Calculated properties

non-crystalline HfO₂ with 6.7 surface OH groups per square nanometer, tetrakis(dimethylamido)hafnium adsorbed on a full inhibitor layer of 1-hexyne (bound by BuCCH + OH* → C6H9* + H2O; 5.0 per nm²), less one molecule per cell,, 1.19 nm² of surface per supercell by transition-state theory on optB88-vdW//r²SCAN+rVV10 (remark: not checked against measurements; one patch of a glass that a learned potential made; with estimated vibrations) → Arrhenius activation energy of molecular desorption (250 °C) 1.02 eV, log10 of the rate constant of molecular desorption in s⁻¹ (150 °C) 6.9, log10 of the rate constant of molecular desorption in s⁻¹ (250 °C) 9.2, log10 of the rate constant of molecular desorption in s⁻¹ (350 °C) 10.8
bare TiN(100) surface, reaction C2H5S2* → C2H4 + HS* + S* at a full inhibitor layer of 1,2-ethanedithiol (bound by ethanedithiol → C2H5S2* + ½ H2; 3.4 per nm²), 1.78 nm² of surface per supercell by transition-state theory on rev-vdW-DF2//r²SCAN+rVV10 (remark: r2SCAN+rVV10 missed its lab check on layers' densities and losses; a structure isn't fully relaxed; the reference surface relaxed to a lower form; with estimated vibrations) → Arrhenius activation energy of the forward reaction (250 °C) 1.59 eV, log10 of the rate constant of the forward reaction in s⁻¹ (250 °C) -0.7, log10 of the forward rate per site in s⁻¹, ignoring the reverse reaction (250 °C) -0.7
a-SiO₂:OH (4.1 per nm²) with O-Ru(cymene)(chd·H)* from the O-H* + Ru(cymene)(chd) step, H2 adsorbed, 1.45 nm² supercell, gas pressure 10 Pa by transition-state theory on optB88-vdW//r²SCAN+rVV10 (remark: not checked against measurements; one patch of a glass that a learned potential made; the precursor's own reaction is doubtful; the slab has a lower form) → log10 of the equilibrium fractional coverage by the intact molecule, ignoring reactions (250 °C) -5.8
clean W(110) surface, reaction [C6H6N]* + AlCl3 → Cl* + [C6H6N]AlCl2* at a full inhibitor layer of aniline (bound by aniline → C6H6N* + ½ H2; 2.7 per nm²), 1.48 nm² supercell, gas pressure 10 Pa by transition-state theory on r²SCAN+rVV10 (remark: not checked against measurements; with estimated vibrations) → Arrhenius activation energy of the reaction from the adsorbed state (250 °C) 1.33 eV, log10 of the prefactor of the reaction from the adsorbed state in s⁻¹ (250 °C) 13.1, log10 of the rate constant of the reaction from the adsorbed state in s⁻¹ (250 °C) 0.3, log10 of the reverse rate constant in s⁻¹ (250 °C) 3.1, log10 of the forward rate per site in s⁻¹, ignoring the reverse reaction (250 °C) 0.3
bare Ru(0001), reaction Ru(tmm)(CO)3 → Ru(tmm)(CO)2* + CO* (Ru(tmm)(CO)3 = tricarbonyl(trimethylenemethane)ruthenium) at a full inhibitor layer of diethyl sulfide (bound by Et2S → C2H5S* + C2H5*; 2.5 per nm²), 1.57 nm² cell, gas at 10 Pa by transition-state theory on r²SCAN+rVV10 (remark: not checked against measurements; from a constrained structure, not a true saddle; the inhibitors move aside, over an unknown barrier; the top may be a constrained point on the way into the layer; with estimated vibrations) → log10 of the net rate per site in s⁻¹, ignoring competing reactions (150 °C) -5.4, log10 of the net rate per site in s⁻¹, ignoring competing reactions (250 °C) -4.5, log10 of the net rate per site in s⁻¹, ignoring competing reactions (350 °C) -3.9